Task: estimate the r2SCAN+rVV10 result for Ta(NMe2)5 adsorbed on Mo(110), with half a layer of O in threefold hollows (2×1) (coverage 0.89 per nm², intact) (remark: at best metastable, as a reacted form is lower in r2SCAN+rVV10).
Answer: shortest bond from adsorbate H to surface Mo 2.33 Å, largest change in Ta-N bond length on adsorption 0.031 Å, largest change in C-H bond length on adsorption 0.029 Å and largest change in C-N bond length on adsorption -0.020 Å